Calculated properties

wurtzite cadmium selenide (space group P6₃mc) by HSE06+D3(BJ) -> calculated smallest direct gap 1.666 eV, energy relative to the NiAs type structure -84.09 meV/atom; vs measured: band gap = 1.7 eV (300 K)
Al₂Ca₂Zn₅ (space group P4/mmm) by PET-OMAD-S (machine-learned potential) -> formation energy -0.10 eV per atom
MnSi (space group Pm-3m) by GW (G0W0@PBE) -> calculated band gap 0.00 eV; vs measured: MnSi (P213): band gap = 0 eV (a metal, no gap)
Pd2PtCd2O8 (space group C2/m) by MACE-MPA-0 (machine-learned potential) -> shear modulus (Hill average) 31.47 GPa, Young's modulus (Hill average) 85.29 GPa, Poisson's ratio (Hill average) 0.355, longitudinal speed of sound in a polycrystal 4.372 km/s, transverse speed of sound in a polycrystal 2.073 km/s, elastic Debye temperature 293.3 K